Within r2SCAN+rVV10, C21H14BrFO2S [P-1] is found to have a per-atom electron population of the occupied C(2p) states of 2.8, a C 2p-band center vs. VBM (occupied states) of -5.16 eV, a per-atom electron population of the occupied H(1s) states of 0.7, a H 1s-band center vs. VBM (occupied states) of -5.98 eV, a per-atom electron population of the occupied O(2p) states of 4.4 and an O 2p-band center vs. VBM (occupied states) of -4.33 eV.